{"formula": "AlBN2", "sg": "C222", "case": "O dopant on a N site (next to 4 B), biaxially strained by +3% in the (110) plane ({100} in cubic notation), substituted fraction 1/16", "xc": "revTPSS", "computed widest gap in the density of states around E_F [eV]": 2.310, "computed gap between the highest occupied and lowest unoccupied levels [eV]": 0.000}
{"formula": "Sc3C2", "sg": "R-3c", "case": "Ti dopant on a Sc site, 1-in-18 replacement", "xc": "HISS", "remark": "doubtful: the cells may differ in a second way, such as a distortion that only some of them made, so their differences needn't come from the stated change", "electronic density of states near the Fermi level (within about 0.4 eV) [states/eV per atom]": 0.356}
{"formula": "Mg2AgInS4", "sg": "Cm", "xc": "DFT (PBEsol)", "computed electronic band gap [eV]": 0.56}
{"formula": "MnPdO4", "sg": "C2/m", "case": "neutral vacant O site (next to 2 Mn and 1 Pd), calculated in a cell of 36 atoms", "xc": "r²SCAN+rVV10", "remark": "not the ground state", "total magnetic moment per cell [μ_B]": 18, "highest spin moment of any atom [μ_B]": 2.791}
{"formula": "MoSi7C8", "sg": "P3m1", "case": "In dopant on a Si site (site 4 of 7), doped with 14.3% indium", "xc": "r2SCAN meta-GGA", "unit cell dimension a [Å]": 3.124, "length of lattice vector c [Å]": 21.38, "average distance from the impurity site to the 4 nearest atoms [Å]": 2.166, "lattice volume change on a per-atom basis [%]": 6.079}
{"formula": "BaRh2P2", "sg": "I4/mmm", "xc": "DFT (PBEsol)", "electronic density of states near the Fermi level (within about 0.4 eV) [states/eV per atom]": 0.627}
{"formula": "Cu2ZnGeTe4", "sg": "I-4", "case": "Co dopant on a Zn site, 1-in-4 replacement", "xc": "DFT (PBEsol)", "remark": "doubtful: the moment doesn't fit the electron count, so bands are partly filled on this k-mesh", "total magnetic moment per cell [μ_B]": 1.595, "highest spin moment of any atom [μ_B]": 1.171}
{"formula": "BeZn2STe2", "sg": "P63mc", "xc": "r²SCAN+rVV10+SOC", "remark": "doubtful: it includes the strain energy of another functional's geometry", "formation energy from the elements [eV per atom]": -0.63}